Calculated properties

Task: estimate the LAK on r2SCAN geometries result for an O atom (bonded to 2 In and 1 Ga at 1.90 to 2.42 Å) in amorphous InGaZnO4 (cooled at 270 K/ps) (defect-free, quenched sample 3) (remark: such values missed their lab check; a learned potential made the glass; the sign means little, as η is near 1).
Answer: quadrupole coupling C_Q of ¹⁷O -3.75 MHz